crystal & case & method & remark & log10 of the rate constant in cm³ molecule⁻¹ s⁻¹ (100 °C, high-pressure limit) & log10 of the rate constant in cm³ molecule⁻¹ s⁻¹ (200 °C, high-pressure limit) & log10 of the rate constant in cm³ molecule⁻¹ s⁻¹ (300 °C, high-pressure limit) & log10 of the rate constant in cm³ molecule⁻¹ s⁻¹ (400 °C, high-pressure limit) \\
\hline
gas-phase protolysis Ir(MeCp)(cod) + HCOOH → Ir(HCOO)(cod) + MeCpH & MeCpH: 1-methylcyclopentadiene, cod: 1,5-cyclooctadiene & transition-state theory with Eckart tunneling on r2SCAN-D4//ωB97X-D3(BJ) & the same calculation in ωB97M-V missed its lab check on rates; part of the path wasn't followed, so the barrier may be higher & -25.6 & -23.4 & -21.9 & -20.8 \\